First-principles data

According to r²SCAN, Ba2PuTaO6 [Fm-3m] has a density of 8.33 g/cm³, an energy above competing phases of 9 meV/atom and a cohesive energy of 6.54 eV/atom.